Simulation summary

We ran r2SCAN ΔSCF on HSE06 geometries on a C atom (bonded to 4 Si at 1.72 to 1.85 Å; 7.1 Å from the defect's centre; 1.8 Å into the 4H-SiC from the interface at the Si face (0001) of 4H-SiC) at interstitial H (charge -1; 5.3 Å into the amorphous SiO2 from the interface at the Si face (0001) of 4H-SiC) in a stack of nitrided SiO2 on the polar faces of 4H-SiC (remark: atoms' shifts narrowly missed their lab check; one small model of the interface; atoms move off their sites) and found that its ΔEB(C 1s) relative to the mean EB inside the 4H-SiC without the defect is -1.53 eV.
When the product complex of the gas-phase ligand exchange Al(CH3CH(CH3)O)(CH3)2 + Si2H6 → AlH(CH3)2 + CH3CH(CH3)OSiH2SiH3 (multiplicity = 1) is calculated with ωB97M-V//ωB97X-D3(BJ) (remark: not checked against measurements), the relative enthalpy at 298 K (vs. separated reactants) is -33.1 kJ mol⁻¹.
We ran HSE06 ΔSCF on an N atom (bonded to 3 Ga at 1.91 to 2.00 Å and 1 Al at 1.92 Å; 2.4 Å from the defect's centre; 0.7 Å into the GaN from the interface at the N face (000-1) of GaN) at interstitial H (charge -1; 2.2 Å into the GaN from the interface at the N face (000-1) of GaN) in a stack of Al₂O₃ film on the GaN(0001) substrate (remark: atoms' shifts narrowly missed their lab check; one small model of the interface; the glass has partly ordered) and found that its ΔEB(N 1s) with respect to the mean EB inside the GaN without the defect is -0.85 eV.
When a C atom (bonded to 3 H and Pt, and to 2 Ru of the surface) of intact adsorbed Pt(MeCp)Me3 on clean RuAl(110) slab (coverage = 1.00/nm2) is calculated with r2SCAN ΔSCF on r2SCAN+rVV10 geometries (remark: its lab check passed, but had no case like this; partly dissociated, with a bond stretched by over 18%; at best metastable, as a reacted form is lower), the Fermi-referenced C 1s XPS binding energy calibrated to a single measured peak is 284.22 eV.